LDA gives NaHTe (P4/nmm) (remark: without LO-TO splitting) a highest Γ-point phonon frequency of 1928 1/cm. MACE-MPA-0 (machine-learned potential) gives Nb2Mo5 (C2/m) (remark: without LO-TO splitting) a highest Γ-point phonon frequency of 254 1/cm. r2SCAN+D3(BJ) predicts that C10H18Br2N4S2Sn (P-1) (at 1 GPa) (remark: without LO-TO splitting) has a highest Γ-point phonon frequency of 3435 1/cm. PBEsol gives HfFeBC (P4/nmm) (remark: not the ground state; without LO-TO splitting) a highest Γ-point phonon frequency of 1056 1/cm. PBEsol gives HfFe₂Ge (Fm3̄m) (remark: without LO-TO splitting) a highest Γ-point phonon frequency of 277 1/cm. HSE06 gives LuAu₂ (P6/mmm) (uniaxially strained by +1.2% along [0001]) (remark: without LO-TO splitting) a highest Γ-point phonon frequency of 153 1/cm. EAM (force field) gives Ta7Pt6 (R-3m) (remark: without LO-TO splitting) a highest Γ-point phonon frequency of 202 1/cm. SevenNet-l3i5 (machine-learned potential) predicts that Re3P (I-4) (remark: without LO-TO splitting) has a highest Γ-point phonon frequency of 423 1/cm. PBEsol gives Li₃PSSe₃ (Cm) (remark: without LO-TO splitting) a highest Γ-point phonon frequency of 509 1/cm. SevenNet-l3i5 (machine-learned potential) gives La₂PtP₂ (P6₃/mmc) (remark: without LO-TO splitting) a highest Γ-point phonon frequency of 223 1/cm. BLYP gives AuRhO2 (R-3m) (remark: without LO-TO splitting) a highest Γ-point phonon frequency of 588 1/cm. r2SCAN gives BiPb₂TaO₆ (I4/m) (remark: without LO-TO splitting) a highest Γ-point phonon frequency of 777 1/cm. rVV10 predicts that C₁₀HgMn₂O₁₀ (P1̄) ((010) biaxial strain, ε = +1.5%) (remark: without LO-TO splitting) has a highest Γ-point phonon frequency of 2047 1/cm. PBEsol predicts that VAu2 (P6/mmm) (remark: not the ground state; doubtful; without LO-TO splitting) has a highest Γ-point phonon frequency of 186 1/cm. PBEsol predicts that Ba₃ZrTi₂O₉ (P3̄m1) (remark: without LO-TO splitting) has a highest Γ-point phonon frequency of 773 1/cm. PBEsol predicts that YPt₂Ge₂ (P4/nmm) (under 12 GPa) (remark: without LO-TO splitting) has a highest Γ-point phonon frequency of 318 1/cm. PET-MAD-S 1.6 (machine-learned potential) predicts that AuCuIn2Pb4 (P3m1) (remark: without LO-TO splitting) has a highest Γ-point phonon frequency of 171 1/cm. PET-OMat-S (machine-learned potential) predicts that WMoP₂As₂ (Cm) (remark: without LO-TO splitting) has a highest Γ-point phonon frequency of 420 1/cm. PET-OMat-S (machine-learned potential) gives Ni₅Si₃ (Cmmm) (remark: without LO-TO splitting) a highest Γ-point phonon frequency of 439 1/cm. PET-MAD-S 1.6 (machine-learned potential) gives Pd₃Ga₂ (P3̄m1) (remark: without LO-TO splitting) a highest Γ-point phonon frequency of 214 1/cm. PET-OMat-S (machine-learned potential) gives Mo₃Cr₂C₂N₃ (I4mm) (remark: without LO-TO splitting) a highest Γ-point phonon frequency of 661 1/cm. AM05 predicts that SrCd₃Ga₂ (P6/mmm) (remark: without LO-TO splitting) has a highest Γ-point phonon frequency of 200 1/cm. PET-OMat-S (machine-learned potential) gives Fe₂CoPtNi₂ (P4mm) (remark: without LO-TO splitting) a highest Γ-point phonon frequency of 267 1/cm. PET-MAD-S 1.6 (machine-learned potential) predicts that Ta2Pt3 (Immm) (remark: without LO-TO splitting) has a highest Γ-point phonon frequency of 173 1/cm. PET-OMat-S (machine-learned potential) predicts that SrBiFeZrO₆ (R3) (remark: not the ground state; without LO-TO splitting) has a highest Γ-point phonon frequency of 717 1/cm. MACE-MPA-0 (machine-learned potential) predicts that LiMgAl4 (F-43m) (remark: without LO-TO splitting) has a highest Γ-point phonon frequency of 280 1/cm. MACE-MPA-0 (machine-learned potential) predicts that MoIrCo₃Ni₃ (P4̄m2) (remark: without LO-TO splitting) has a highest Γ-point phonon frequency of 211 1/cm. SevenNet-l3i5 (machine-learned potential) gives HfPd₂NiGe₂ (P4̄m2) (remark: without LO-TO splitting) a highest Γ-point phonon frequency of 201 1/cm. MACE-MPA-0+D3(BJ) (machine-learned potential) predicts that LiPO₂ (P2₁/m) (remark: without LO-TO splitting) has a highest Γ-point phonon frequency of 1092 1/cm. MACE-MPA-0 (machine-learned potential) predicts that MgInFeCl₆ (P312) (remark: without LO-TO splitting) has a highest Γ-point phonon frequency of 240 1/cm. SG4 gives Ag₆PO₅Br (F4̄3m) (remark: without LO-TO splitting) a highest Γ-point phonon frequency of 947 1/cm. PET-OMat-S+D3(BJ) (machine-learned potential) predicts that C10H6N2O4 (P-1) (at 1.5 GPa) (remark: without LO-TO splitting) has a highest Γ-point phonon frequency of 3215 1/cm.